With LAK on r2SCAN geometries, we obtain for a Ga atom (neighbours O at 1.87, 1.96, 2.13 and 2.21 Å; nearest metal Zn at 3.02 Å; 1.76 Å from the defect) with the most spin in its sphere at an O vacancy (charge +1; the missing O was bonded to 2 Ga and 1 Zn; nearest metals Ga at 1.8 Å, Zn at 2.1 Å, Ga at 2.5 Å, In at 3.4 Å and In at 3.7 Å) in underdense amorphous InGaZnO4 of density 5.24 g/cm³ (remark: a learned potential made the glass; this form is never the stable one in HSE06) a net s spin on the atom (in its PAW sphere) of 0.176 electrons, a net p spin on the atom (in its PAW sphere) of 0.104 electrons and a net d spin on the atom (in its PAW sphere) of -0.005 electrons.